First-principles data

crystal; space group; method; maximum clamped Pockels coefficient r^S [pm/V]; maximum n³r (clamped) [pm/V]; maximum clamped n³r/ε (ε along the applied field) [pm/V]
TaSbO4; Cc; at 0 K, PBEsol; 69.30; 1195.5; 10.07